Q: What does r²SCAN give for TiMnSi4 (P2)?
A: The nearest-neighbour Mn–Si distance is 2.47 Å, the NN Si–Si separation is 2.48 Å and the nearest-neighbour Ti–Si distance is 2.52 Å.